1. the gas-phase dissociative ionization e⁻ + CoCp(py) → Co(py)⁺ + Cp + 2 e⁻, py: pyridine: PBE0-D3(BJ)//ωB97X-D3(BJ) (remark: not checked against measurements) thermochemical threshold at 0 K 9.05 eV
2. electron-impact cracking of ZrCl₃(OAc) gas to ZrCl₂(OAc)⁺ + Cl + 2e⁻: CCSD(T)//ωB97X-D3(BJ) (remark: not checked against measurements) thermochemical threshold at 0 K 11.49 eV
3. gas-phase ion-pair formation e⁻ + GeMe3(O2CH) → GeMe3⁺ + O2CH⁻ + e⁻: CCSD(T)//ωB97X-D3(BJ) (remark: not checked against measurements) thermochemical threshold at 0 K 7.51 eV
4. gas-phase dissociative ionization e⁻ + Al(OEt)3 → Al(OEt)2 + OEt⁺ (rearranged) + 2 e⁻: CCSD(T)//ωB97X-D3(BJ) (remark: not checked against measurements) thermochemical threshold at 0 K 11.29 eV